compound & symmetry & system & theory & result \\
\hline
Y$_{3}$InC$_{2}$ & Cmcm & - & r2SCAN & bulk modulus B$_{0}$ 72 GPa \\
Mn2Co4AlSn & R-3m & (11-26) surface & r2SCAN & γ$_{surf}$ 2.20 J/m² \\